UIrSn (space group P-62m) by r2SCAN+rVV10 → average volume per atom 21 Å^3/atom
La3WSi6O18 (space group P3) by r²SCAN (remark: the magnetic order is undecided) → total magnetic moment per atom 0.1 μ_B/atom